HSE06+SOC run on As1 O5 Sb1 (C2/c, no. 15), conduction electrons finished: S (300 K, doping 1e+18 cm⁻³) = -384 μV/K, S (300 K, doping 1e+19 cm⁻³) = -196 μV/K, S (300 K, doping 1e+20 cm⁻³) = -60 μV/K
HSE06+SOC run on Ba1 Cu1 La1 Se3 (Cmcm, no. 63), conduction electrons finished: S (300 K, doping 1e+18 cm⁻³) = -422 μV/K, S (300 K, doping 1e+19 cm⁻³) = -230 μV/K, S (300 K, doping 1e+20 cm⁻³) = -78 μV/K